First-principles data

When Er2YMn2Ge2 (Pbcm, no. 57) is calculated with GGA-PBE, the formation energy is -0.44 eV/atom.